First-principles data

With r2SCAN, we obtain for the Sn_Zr defect in Zr (P63/mmc, no. 194) a magnetic moment of Sn of 0 μB, a relaxation volume of -4.4 Å³ and a shortest Sn-Zr distance of 3.16 Å.
Calculations on the La_Al–O_i pair in alpha-Al2O3 (lowest-energy configuration for each charge state) with r2SCAN (remark: not checked against measurements) yield a lowest principal value of the elastic dipole (positive if it expands the crystal) (charge -2, Fermi level at the valence band top) of 21.4 eV, a middle principal value of the elastic dipole (positive if it expands the crystal) (charge -2, Fermi level at the valence band top) of 58.0 eV and a highest principal value of the elastic dipole (positive if it expands the crystal) (charge -2, Fermi level at the valence band top) of 63.0 eV.
With PBEsol on HSE06 geometries, we obtain for the Zr_In–F_i pair in cubic In2O3 (charge +1, spin 1/2, on the In site with 6 O at a mean 2.19 Å, about C1 symmetry, nucleus: F with 1 Zr at 2.09 Å, 1 In at 2.17 Å and 1 O at 2.23 Å, part of the defect, 2.23 Å from the atom with the most spin) (remark: a lower, rearranged state exists; in a test radical the isotropic part was over 25% off the all-electron value) an isotropic ¹⁹F hyperfine coupling a of 68.4 MHz and an axial ¹⁹F hyperfine coupling b (A∥ = a + 2b) of 168 MHz.
Calculations on an O atom (neighbours Ga at 1.80 Å (which has 4 O), In at 2.15 Å (6 O), In at 2.16 Å (6 O); 3.25 Å from the defect) at an O vacancy holding two H (charge 0; as two H on metals; the missing O was bonded to 2 In and 2 Ga; nearest metals Ga at 2.0 Å, Ga at 2.0 Å, In at 2.6 Å, In at 2.6 Å and Ga at 3.5 Å) in amorphous In-Ga oxide (In:Ga = 2:1) with r2SCAN (remark: not checked against measurements; a learned potential made the glass; with the core hole its sign may differ) yield an initial-state O 1s binding-energy shift (relative to its element's mean in the defect-free film) of -0.16 eV and an initial-state O 1s binding-energy shift (relative to the same atom without the defect) of -0.44 eV.
With r2SCAN, we obtain for the Au_Si–N_Si pair in Si-I (lowest-energy configuration for each charge state) a relaxation volume (charge -1, Fermi level at the valence band top) of -17.9 Å³, a relaxation volume (charge -1, Fermi level at the conduction band bottom) of -15.0 Å³, a slope of the formation energy with tensile biaxial strain in the (001) plane (charge -1, Fermi level at the valence band top, minimum over orientations) of 87 meV/%, a slope of the formation energy with tensile biaxial strain in the (001) plane (charge -1, Fermi level at the valence band top, maximum over orientations) of 162 meV/%, a slope of the formation energy with tensile strain under uniaxial stress along [110] (charge -1, Fermi level at the valence band top, minimum over orientations) of 29 meV/% and a slope of the formation energy with tensile strain under uniaxial stress along [110] (charge -1, Fermi level at the valence band top, maximum over orientations) of 123 meV/%.
Calculations on a free-standing (100) slab of polar orthorhombic (Pca21) ZrO2 with 6 cation layers (2 Nd_Zr (top cation layer) + 1 V_O per 1×2 cell, cell area 51 Å², clean slab, polar axis ∥ [001]) with r2SCAN+rVV10 (remark: not checked against measurements; the doped film is only metastable) yield a mean effective coordination number of Nd of 5.1, a mean bond length of Nd of 2.347 Å, a mean Bader charge of Nd of 2.15 e, a shortest distance from Nd to Nd of 4.37 Å, a shortest distance from Nd to O vacancy of 2.11 Å and a mean change in the bond vectors far from the dopants of 0.04 Å.
With ωB97X-D3(BJ), we obtain for the reactant complex of the gas-phase ligand exchange WO(CH3)3F + Al(CH3)3 → WO(CH3)4 + Al(CH3)2F (singlet) an entropy at 298 K and 1 bar relative to the separated reactants of -171.9 J/(mol K) and a total Hirshfeld charge on the first reactant's atoms of 0.33 e.
Calculations on a Si vacancy with added 3 H near the interface of HfSiO4 on Si(001) (3.1 Å into the Si from interface 1, the upper (001) face of Si against HfSiO4) with HISS (remark: one site in one model; includes a wider rearrangement of the stack; the defect moves or rebonds away from this site; not checked against measurements) yield a binding energy (positive if bound) relative to 3 free H atoms (charge 0 before and after) of 7.75 eV, a binding energy (positive if bound) relative to 3 free H atoms (charge -1 before and after) of 8.17 eV, a binding energy (positive if bound) relative to 3 free H atoms (Fermi level at the VBM of Si) of 8.11 eV, a binding energy (positive if bound) relative to 3 free H atoms (Fermi level at mid-gap of Si) of 7.75 eV and a binding energy (positive if bound) relative to 3 free H atoms (Fermi level at the CBM of Si) of 7.88 eV.
With B3LYP-D4/C-PCM, we obtain for TS2 for cleavage of the W–O bond of the WO3 model cluster WO2(OH)-OWO2OH by H3PO4 in water (2 further explicit waters, etchant at 1 mol/L, a path on which the metal first binds the new group; at this point: W-O breaks) a W-O distance (bond to the leaving group) of 3.029 Å and a magnitude of the imaginary frequency of 72 cm-1.
With RPBE//rev-vdW-DF2, we obtain for the reaction Rh(MeCp)(chd)* → Rh(cyclo[CH2CHCHCHCHCH])(MeCp)* + H* on Rh(111) precovered with 7.6 CO per nm² (1.57 nm² cell, chd: 1,3-cyclohexadiene) (remark: the barrier may be too high, as the path starts above the reactants' lowest state; any barrier to entering the layer is left out) an energy of the transition state relative to the gas-phase reactant of 1.02 eV.
Calculations on Ti on In's site at the P core of the 90° Shockley partial in InP (F-43m, no. 216) (Burgers vector 1/6⟨112⟩, line along ⟨110⟩, glide plane (111), core structure: glide set, with the double-period reconstruction, one defect per 16.7 Å of line) with r2SCAN (remark: this method missed its lab check in Si) yield a binding energy to the dislocation (positive if they attract, charge 0) of 0.22 eV and a binding energy to the dislocation (positive if they attract, charge +1) of 0.15 eV.
Calculations on the first intermediate in the aqueous cleavage of the Si-O bond of SiF3-OSiH3 (a cluster model of SiO2) by NH2OH (by its O) (3 further explicit waters, etchant at 1 mol/L, associative path; at this point: adduct) with ωB97M-V/SMD//B3LYP-D4 yield a Si-O Wiberg bond order (bond to the leaving group) of 0.72, an intrinsic atomic orbital charge on the central Si of 2.03 e and an intrinsic atomic orbital charge on the leaving O of -1.03 e.
With PBEsol with a finer k-mesh on r2SCAN+rVV10 geometries, we obtain for (0001)-oriented wurtzite Al0.75Sc0.25N between shorted (110)-oriented vanadium electrodes (thickness 8 cation planes, ordered alloy, minority cation in zigzag chains, electrode bcc V strained to match the film, single polar domain) (remark: the same calculation in r2SCAN+rVV10 missed its lab check; the electrode is strained by up to 5.3%; an interface reacted; includes any change in the interface's bonding) a change in the electron barrier on polarization switching (pointing away from the electrode minus toward it) of -0.51 eV.
Calculations on the reaction Mo((CH3)3CN)2(N(CH3)2)2* → Mo((CH3)3CN)2(CH3NCH2)(N(CH3)2)* + H* on Si-terminated tetragonal MoSi2(112) precovered with 2.4 N(CH3)2 per nm² (1.65 nm² cell) with optB88-vdW//rev-vdW-DF2 (remark: the same calculation in rev-vdW-DF2 missed its lab check on clean surfaces' barriers) yield an activation barrier from the adsorbed reactant of 1.76 eV and an energy of the transition state relative to the gas-phase reactant of -0.71 eV.
With PBEsol, we obtain for the band of the O-H stretch of hydrogen-bonded OH bonded to Si (the lower in wavenumber of 2 such; one mode per cell) at the reacting site after the step O-H* + HfCl4 → O-HfCl3* + HCl on α-quartz SiO2(10-10) with 7.6 vicinal silanols per nm² (1.3 nm² cell) (remark: the product may have lower forms) a mean length of the stretching bonds of 1.003 Å.
With r2SCAN+rVV10//rev-vdW-DF2, we obtain for IrF6 adsorbed on Al/Ir-terminated IrAl(110) precovered with 2.9 CH3CH(CH2)CH3 per nm² (1.02 nm² cell) (remark: the same calculation in rev-vdW-DF2 missed its lab check on clean surfaces) an adsorption energy (negative if bound) of -5.79 eV.
Calculations on an O vacancy with one H 2.6 Å away (charge 0; as H on metal; the missing O was bonded to 1 Ga and 3 Zn; the metals nearest to the vacant site are Ga at 2.0 Å, Zn at 2.3 Å, Zn at 2.6 Å, Zn at 2.8 Å and Zn at 3.3 Å) in low-density amorphous structure of InGaZnO4 at 5.53 grams per cubic centimetre with LAK on r2SCAN geometries (remark: not checked against measurements; a learned potential made the glass; the structure isn't a minimum in HSE06; it may ionize in a larger cell; this form is never the stable one in HSE06) yield a standard deviation of the whole ESR pattern from In, Ga and H hyperfine splittings of 64.4 mT, a standard deviation of the whole ESR pattern from In, Ga and H hyperfine splittings (without the nucleus that adds most) of 28.8 mT and a participation ratio of the spin (as a share of a cell of about 170 atoms) of 0.066.
Calculations on HfS2, P-3m1 phase, with 2.08% of S replaced by Cl (6.2 × 10^20 cm^-3) (bulk layered material, ordered neutral dopants, lattice constants fixed at pristine r2SCAN+rVV10 values, SOC neglected) with r2SCAN on r2SCAN+rVV10 geometries (remark: not checked against measurements) yield a shift of the valence band edge on doping (aligned at the host's cores) of -0.062 eV, a spectral weight kept by the valence band edge of 97 %, a share of the valence band edge on Cl of 0.6 %, a shift of the conduction band edge on doping (aligned at the host's cores) of -0.027 eV, a spectral weight kept by the conduction band edge of 90 % and a share of the conduction band edge on Cl of 0.2 %.
With r2SCAN-D4//ωB97X-D3(BJ), we obtain for the reactant-side complex (gas-phase ligand exchange, SiHCl(CH3)2 + BH3 → SiH2ClCH3 + BH2CH3) (total electron spin 0) (remark: not checked against measurements) an enthalpy at 298 K relative to the separated reactants of -78.3 kJ/mol.
Calculations on solid Nd(C5H4SiMe3)3 (C5H4SiMe3 has SMILES C[Si](C)(C)c1cc[cH-]c1) (molecular lattice, primitive orthorhombic, sp. gr. Pbca, Z = 8) with rev-vdW-DF2 (remark: this method missed its lab check on differences between like compounds; this functional's sublimation energies depend on the pseudopotentials) yield a static sublimation energy (no vibrations) of 153.0 kJ/mol, a sublimation enthalpy at 298 K (estimated as the static energy minus 2RT) of 148.0 kJ/mol, an energy to separate the crystal into unrelaxed molecules of 165.5 kJ/mol and an energy change of a free molecule on relaxing from its shape in the crystal of -12.5 kJ/mol.
Calculations on the reaction Mo((CH3)3CN)2(N(CH3)2)2* → Mo((CH3)3CN)2(N(CH3)2)* + N(CH3)2* on Mo(321) precovered with 5.4 Si per nm² (1.67 nm² cell) with r2SCAN+rVV10//rev-vdW-DF2 (remark: the same calculation in rev-vdW-DF2 missed its lab check on clean surfaces' barriers) yield an activation barrier from the adsorbed reactant of 0.06 eV, an energy of the transition state relative to the gas-phase reactant of -3.28 eV and an energy of the transition state less that on the clean surface, both relative to the gas of 1.90 eV.
With r2SCAN on HSE06 geometries, we obtain for the Zr_Al–Zr_Al pair in w-AlN (charge -1, spin 1/2, about Cs symmetry, nucleus: Zr with 5 N at 2.11 to 2.62 Å, part of the defect and with the most spin) (remark: hardly checked against measurements for such a metal; the orbital term is left out, and may be large; the isotropic part lacks core polarization; in a test radical the isotropic part was over 25% off the all-electron value) an axial ⁹¹Zr hyperfine coupling b (A∥ = a + 2b) of 8.15 MHz.
Calculations on an O atom (neighbours Ga at 1.87 Å (which has 4 O), Zn at 1.90 Å (3 O), Zn at 1.97 Å (4 O), Zn at 2.15 Å (4 O); 2.75 Å from the defect) at an O vacancy (charge +2; the missing O was bonded to 4 Zn; nearest metals Zn at 2.3 Å, Zn at 2.5 Å, Zn at 2.7 Å, Zn at 2.7 Å and Ga at 3.3 Å) in amorphous Ga-Zn oxide (Ga:Zn = 1:1) with HSE06 on r2SCAN geometries (remark: such values missed their lab check; a learned potential made the glass) yield a quadrupole coupling C_Q of ¹⁷O of 1.43 MHz and a field-gradient asymmetry η of 0.12.
With PBEsol, we obtain for HfO2 + 6.25 at.% Sn (cation basis), orthorhombic Pbca, antipolar (Hf30Sn2O64 SQS supercell, one configuration, matched to the polar phase's (001) plane at 0% biaxial strain, own lowest-energy orientation) (remark: not checked against measurements) an energy relative to the polar Pca21 film of -13.9 meV per formula unit.
With rev-vdW-DF2, we obtain for an ordered monolayer of the amine C8H19N (R-NH2 → RNH2*, R = octyl) on clean wz-ZnO(10-10) surface (coverage 3.98 molecules nm⁻², 2 per surface cell) a number of gauche bonds in the tails of 0 per cell, a mean number of bonds to the surface of 1 per molecule and a mean bond length from the molecule's N to the surface's Zn of 2.08 Å.
With LAK with a full core hole on r2SCAN geometries, we obtain for an O atom (of a hydroxyl; neighbours Ga at 1.87 Å (which has 5 O), In at 2.19 Å (5 O); H at 0.978 Å; 0.98 Å from the defect) at interstitial H (charge +1; as a hydroxyl; nearest metals Ga at 2.4 Å, Ga at 2.5 Å, In at 2.7 Å, Ga at 2.8 Å and Ga at 3.0 Å) in In-Ga-O in the amorphous phase (In:Ga at. ratio 1:5) (1 eV broadening, energies calibrated against the measured ZnO peak) (remark: not checked against measurements; a learned potential made the glass) a peak cross-section of the O K-edge absorption (1st of 2 peaks) of 1.30 Mb and a peak cross-section of the O K-edge absorption (2nd of 2 peaks) of 1.39 Mb.
With PBE0-D3(BJ)/SMD//B3LYP-D4 with 12 explicit outer waters, we obtain for the reaction [Mn(C2O4)(H2O)4](aq) ⇌ [Mn(C2O4)(OH)(H2O)3]⁻(aq) + H⁺(aq) (ligand, in any protonation state: oxalate) (remark: the same calculation in ωB97M-V/SMD missed its lab check; the method's mean absolute error on like measurements is 2.2 log units) a pKa at 25 °C of 8.8.
Calculations on SiH3CH3 adsorbed on Si-terminated CoSi2(111) precovered with 2.7 Me-amd per nm² (1.49 nm² cell, Me-amd: N,N'-dimethylacetamidinate) with rev-vdW-DF2 (remark: the layer rearranges into a lower form than its reference; the layer has a lower arrangement that the search missed) yield a C-H bond length within the adsorbate of 1.10 Å, a C-Si bond length within the adsorbate of 1.88 Å and a longest Si-H bond length within the adsorbate of 1.50 Å.
With HSE06 on r2SCAN geometries, we obtain for an H atom (neighbours Zn at 1.63 Å (which has 3 O), Zn at 1.82 Å (3 O); nearest O at 2.77 and 2.79 Å) at an O vacancy holding one H (charge 0; as H on metal; the missing O was bonded to 1 In and 2 Zn; nearest metals Zn at 1.7 Å, Zn at 2.0 Å, In at 2.3 Å, Zn at 3.0 Å and Zn at 3.1 Å) in amorphous In-Ga-Zn-O (In:Ga:Zn = 1:1:2) (remark: a learned potential made the glass; this form is never the stable one in HSE06) a net s spin on the atom (in its PAW sphere) of 0.009 electrons.
With HSE06 on r2SCAN+rVV10 geometries, we obtain for tetragonal P42/nmc Hf0.5Zr0.5O2 co-doped with La on 3.12% of cation sites and F on 1.56% of anion sites (fully relaxed, single Zr16Hf15LaO63F SQS) (remark: the same calculation in r2SCAN+rVV10 missed its lab check) an energy relative to the polar Pca21 phase of 50.2 meV per formula unit.
Calculations on phosphorus adatom layer on the aluminum-terminated NiAl(100) surface (lateral cell area: 1.0 nm²) with r2SCAN+rVV10//rev-vdW-DF2 (remark: not checked against measurements; at best metastable in rev-vdW-DF2) yield a mean formation energy per adsorbate (16.1 per nm², against PH3(g) and H2(g)) of -0.44 eV.
With HSE06, we obtain for an adsorbed In adatom on a free-standing pentagonal PdSe2 sheet one layer thick a most stable charge with Fermi level in mid gap of 1 e, a highest stable charge of 1 e and a lowest stable charge of -1 e.